Task: estimate the DFT (PBEsol) result for Cd3Mg4O7 (Imm2) (+1% [010] uniaxial strain, lateral dimensions fixed).
Answer: directionally averaged hole effective mass (harmonic mean) 1.444 mₑ, E(ε) − E(0) 0.631 meV/atom and uniaxial stress (+ tensile, − compressive) 1.755 GPa

Task: estimate the DFT-LDA result for WMoS2Se2 (Pm) ((001) plane strained biaxially by +3%).
Answer: directionally averaged hole effective mass (harmonic mean) 0.683 mₑ